According to HISS, an In dangling bond with two P and one O back bonds near the interface between Al2O3 and In-terminated InP(001) (0.4 Å into the InP from interface 2, the lower cation-terminated (001) face of InP against Al2O3, total charge +1, reaction: In-H → bare In + H in a nearby bond) (remark: one path at one site in one model; the bonds that change differ from those named; not checked against measurements) has a relative energy of the transition state, referenced to the neutral passivated site and an InP VBM hole of 0.40 eV.